Computed values

- MgZnO$_2$ (Pmc21) with 6.25% of the O sites occupied by H (2.6×10²¹ cm⁻³), ordered alloy, periodic array of neutral dopants, site beside 2 Mg and 2 Zn, at the undoped r2SCAN lattice, site symmetry m, no spin-orbit coupling: LAK on r2SCAN geometries (remark: the same calculation in HSE06 missed its lab check; another form is close in energy, and other methods may prefer it) calculated bandgap shift upon doping, measured between the host-like band edges 0.525 eV
- BP:C (F-43m, [C] = 2.7×10²¹ cm⁻³, 6.25% of the P sublattice), periodically repeated neutral dopants, lattice constants fixed at the undoped r2SCAN values, no SOC: LAK on r2SCAN geometries (remark: the same calculation in HSE06 missed its lab check) calculated bandgap shift upon doping, measured between the host-like band edges 0.008 eV
- AlAs (F-43m) with C on 3.12% of the Al sites (6.8×10²⁰ cm⁻³), periodic array of neutral dopants, at the undoped r2SCAN lattice, no spin-orbit coupling: HSE06 on r2SCAN geometries (remark: not checked against measurements; other states lie between the host-like edges) calculated bandgap shift upon doping, measured between the host-like band edges -0.030 eV, calculated gap between occupied and unoccupied bands of the doped supercell at the sampled k-points 0.041 eV
- 2H-MoS$_2$ (space group P63/mmc) with Se replacing 1% of the S atoms (3.7×10²⁰ cm⁻³), bulk layered host at its undoped r2SCAN+rVV10 lattice constants, regularly spaced neutral dopants, without spin-orbit effects: LAK on r2SCAN+rVV10 geometries (remark: the same calculation in HSE06 missed its lab check) calculated bandgap shift upon doping, measured between the host-like band edges -0.003 eV
- Ge (Fd-3m) doped with 1.56 at.% substitutional Se (6.8×10²⁰ cm⁻³), periodic dopants in the neutral charge state, undoped r2SCAN lattice vectors, spin-orbit effects omitted, bottom of the conduction band taken at L: TASK on r2SCAN geometries (remark: not checked against measurements; the band edge that is followed isn't the host's outermost in this method; its carriers are neither clearly free nor bound) calculated bandgap shift upon doping, measured between the host-like band edges -0.022 eV
- 2H-WSe$_2$ (P63/mmc) with 6.25% of the Se atoms replaced by Sb (2.0×10²¹ cm⁻³), bulk layered host at its undoped r2SCAN+rVV10 lattice constants, regularly spaced neutral dopants, without spin-orbit effects: r2SCAN on r2SCAN+rVV10 geometries (remark: the same calculation in HSE06 missed its lab check) calculated bandgap shift upon doping, measured between the host-like band edges -0.095 eV
- lead-doped 4H-SiC (P6_3mc) with [Pb_Si] = 7.6×10²⁰ cm⁻³ (1.56% of that sublattice), ordered neutral h-site dopants, 4 C neighbors, undoped-host lattice (r2SCAN), site sym. 3m, w/o SOC: r2SCAN (remark: the same calculation in HSE06 missed its lab check; another form is close in energy, and other methods may prefer it) calculated bandgap shift upon doping, measured between the host-like band edges -0.013 eV
- 2H-MoSe$_2$ (space group P63/mmc) with C replacing 2.08% of the Se atoms (6.7×10²⁰ cm⁻³), bulk layered host at its undoped r2SCAN+rVV10 lattice constants, regularly spaced neutral dopants, without spin-orbit effects: TASK on r2SCAN+rVV10 geometries (remark: not checked against measurements; other states lie between the host-like edges) calculated bandgap shift upon doping, measured between the host-like band edges 0.133 eV
- GaAs (F-43m) with Sn replacing 3.12% of the As atoms (6.9×10²⁰ cm⁻³), periodically repeated neutral dopants, lattice constants fixed at the undoped r2SCAN values, no SOC: HSE06 on r2SCAN geometries (remark: this method missed its lab check) calculated bandgap shift upon doping, measured between the host-like band edges -0.181 eV
- cadmium-doped 4H-SiC (P6_3mc) with [Cd_C] = 7.6×10²⁰ cm⁻³ (1.56% of that sublattice), ordered neutral h-site dopants, 4 Si neighbors, undoped-host lattice (r2SCAN), site sym. 3m, w/o SOC: TASK on r2SCAN geometries (remark: not checked against measurements; other states lie between the host-like edges) calculated bandgap shift upon doping, measured between the host-like band edges 0.154 eV
- 2H-WS$_2$ (space group P63/mmc) with Te replacing 2.08% of the S atoms (7.7×10²⁰ cm⁻³), bulk layered host at its undoped r2SCAN+rVV10 lattice constants, regularly spaced neutral dopants, without spin-orbit effects: r2SCAN on r2SCAN+rVV10 geometries (remark: the same calculation in HSE06 missed its lab check) calculated bandgap shift upon doping, measured between the host-like band edges -0.034 eV
- BAs:Ge (F-43m, [Ge] = 2.3×10²¹ cm⁻³, 6.25% of the As sublattice), periodically repeated neutral dopants, lattice constants fixed at the undoped r2SCAN values, no SOC: LAK on r2SCAN geometries (remark: the same calculation in HSE06 missed its lab check) calculated bandgap shift upon doping, measured between the host-like band edges -0.098 eV
- cubic ZnS (F-43m) doped with Br on 1.56% of the S sites (4.0×10²⁰ cm⁻³), periodically repeated neutral dopants, lattice constants fixed at the undoped r2SCAN values, no SOC: TASK on r2SCAN geometries (remark: the same calculation in HSE06 missed its lab check) calculated bandgap shift upon doping, measured between the host-like band edges -0.043 eV
- Ge (Fd-3m) with Pb on 0.781% of the Ge sites (3.4×10²⁰ cm⁻³), periodic array of neutral dopants, at the undoped r2SCAN lattice, no spin-orbit coupling, conduction band edge taken at L: r2SCAN (remark: the same calculation in HSE06 missed its lab check; other states lie between the host-like edges; the band edge that is followed isn't the host's outermost in this method) calculated bandgap shift upon doping, measured between the host-like band edges -0.021 eV
- InSb (F-43m) with Sn on 1.56% of the In sites (2.3×10²⁰ cm⁻³), periodic array of neutral dopants, at the undoped r2SCAN+rVV10 lattice, no spin-orbit coupling: LAK on r2SCAN geometries (remark: the same calculation in HSE06 missed its lab check) calculated bandgap shift upon doping, measured between the host-like band edges -0.048 eV
- Ge-doped anatase TiO$_2$ (I41/amd) with 6.25% of the Ti sites substituted (1.8×10²¹ cm⁻³), periodically repeated neutral dopants, lattice constants fixed at the undoped r2SCAN values, no SOC: LAK on r2SCAN geometries (remark: the same calculation in HSE06 missed its lab check; other states lie between the host-like edges) calculated bandgap shift upon doping, measured between the host-like band edges 0.051 eV